{"formula": "p(2×2) asymmetric-dimer reconstruction of clean Ge(100)", "case": "surface Ge atom (bonded to 2 Ge, and to O of the adsorbate; 0.2 Å above the adsorbate-free surface's top heavy atom) beside adsorbed atomic O, adsorbed at a surface density of 0.78 × 10¹⁴ per cm²", "xc": "HSE06 ΔSCF on r2SCAN+rVV10 geometries", "remark": "a 3p hole stands in for the 3d one; a bond of the surface opens", "Ge 3d5/2 binding energy (referenced to the vacuum level of the adsorbate-free surface, calibrated to one measured line) [eV]": 33.89, "Ge 3d5/2 CLS relative to the substrate component [eV]": 0.07}